DFT results

Q: What does HSEsol give for AgPt$_{2}$Zr in I4/mmm, #139 (remark: without LO-TO splitting)?
A: The highest-frequency Γ mode without LO–TO splitting is 208 cm⁻¹.

Task: estimate the GGA-PBEsol result for ordered Ba$_{0.75}$Ca$_{0.25}$ in P4/mmm, #123 (remark: doubtful).
Answer: ⟨v$_{F}$⟩ 2.175 10⁵ m/s, intraband plasma frequency ω$_{p}$ (isotropic average) 2.364 eV, in-plane Drude plasma frequency 2.329 eV and direction-averaged resistivity scaling figure of merit (ρ$_{0λ}$) 24.97 10⁻¹⁶ Ω m²

Q: What does GGA-PBEsol give for CuScGe in P-62m, #189 (remark: doubtful)?
A: The phonon-limited basal-plane resistivity at room temperature is 49.53 μΩ cm, the phonon-limited resistivity along the c axis at room temperature is 18.86 μΩ cm, the EPC constant λ is 0.109 and the electronic mean free path at room temperature is 15.43 nm.

Q: What does r²SCAN give for Au$_{2}$MgO$_{4}$ in I4$_{1}$/a, #88?
A: The CBM effective mass is 3.84 m₀.

Task: estimate the GGA-PBEsol result for K$_{2}$CsH$_{6}$N$_{3}$ in Cm, #8.
Answer: highest Gamma-point phonon wavenumber of the calculated cell 3367 cm⁻¹

Task: estimate the r²SCAN result for Pd$_{5}$TiSi$_{4}$ in P4/mmm, #123 (on the lattice of TiRu5Si4).
Answer: DOS near E$_{F}$ (about ±0.2 eV) 0.442 states/eV per atom, spin polarization near the Fermi level 5.89 % and maximum site-projected spin moment 0.725 Bohr magnetons

Task: estimate the r²SCAN result for Cd7S4Te2Se in Imm2.
Answer: m$_{h}$* (harmonic average over directions) 0.399 m₀, highest Gamma-point phonon wavenumber of the calculated cell 284.0 cm⁻¹ and Cd$_{7}$S$_{4}$Se$_{3}$–Cd$_{7}$S$_{4}$Te$_{3}$ mixing energy (Imm2 endmembers as reference) 0.426 meV atom⁻¹

Q: What does DFT-LDA give for CsCl-type AlPd?
A: The cell volume per atom is 14 A^3/atom.

Task: estimate the WC result for Nb$_{2}$SrBa$_{2}$O$_{8}$ in R-3m, #166 (remark: doubtful: it includes the strain energy of another functional's geometry).
Answer: formation energy per atom -2.9 eV per atom

Q: What does HSE give for Al$_{2}$MoTi$_{2}$ in C2/m, #12?
A: The formation energy per atom is -0.3 eV per atom.

Task: estimate the SevenNet-l3i5 (machine-learned potential) result for NbAlBa$_{2}$O$_{6}$ in Fm-3m, #225 (remark: without LO-TO splitting).
Answer: highest-frequency Γ mode without LO–TO splitting 731 cm⁻¹

Task: estimate the WC result for Co$_{2}$RuNb in P4/mmm, #123 (+1.5% shear strain between [001] and [110]).
Answer: DOS near E$_{F}$ (about ±0.2 eV) 1.044 states/eV per atom and ⟨v$_{F}$⟩ 3.289 10⁵ m/s

Q: What does GGA-PBEsol give for Ag$_{2}$Na$_{2}$SeTe in P-6m2, #187 (remark: without LO-TO splitting)?
A: The highest-frequency Γ mode without LO–TO splitting is 177 cm⁻¹.

Task: estimate the SOGGA result for ordered W$_{0.5}$Mo$_{0.5}$Pt in P4/mmm, #123.
Answer: lowest ω$_{opt}$(Γ) (< 0 if imaginary) 97.23 cm⁻¹

Task: estimate the PET-OMat-S (machine-learned potential) result for LuScB2O6 in R-3 (-1% uniaxial strain along [0001]).
Answer: E$_{strain}$ 0.462 meV atom⁻¹ and longitudinal stress in uniaxial tension (+) or compression (−) -1.344 GPa

Q: What does MACE-MPA-0 (machine-learned potential) give for PbGe$_{2}$ in C2/m, #12?
A: The highest Gamma-point phonon wavenumber of the calculated cell is 231.5 cm⁻¹.